Computed values

crystal	symmetry	system	theory	Poynting-vector walk-off ρ (optimal PM direction, λ = 2090 nm) [degrees]	birefringence (λ = 2090 nm)	shortest phase-matching SHG output wavelength [nm]
AgAu3O6	P1	wavelength: 2090	crystal optics for second-harmonic generation (r2SCAN+rVV10's bands, shifted to HSE06's gap)	10.5	0.682	701